First-principles data

clean Ru(0001) surface, surface Ru atom (bonded to H and 9 Ru, and to C of the adsorbate; level with the adsorbate-free surface's top heavy atom; one of 2 alike) beside the adsorbed product of the step ZnEt2 → ZnEt* + Et*, surface coverage 0.99 nm⁻² | r2SCAN ΔSCF on r2SCAN+rVV10 geometries (remark: its lab check passed, but had no case like this; the product may have lower forms) | Ru 3d5/2 binding energy (referenced to the Fermi level, calibrated to one measured line): 279.78 eV | EB(Ru 3d5/2) − EB(substrate Ru 3d5/2): -0.21 eV | Ru 3d5/2 CLS in the initial-state approximation, relative to the substrate peak: -0.17 eV | core-hole screening contribution to the Ru 3d5/2 BE shift relative to the substrate signal: -0.04 eV